formula  space group  theory  density of states within about 0.4 eV of the Fermi level [states/eV per atom]
WTiMo2S8  P-6m2  LDA (VWN)  0.145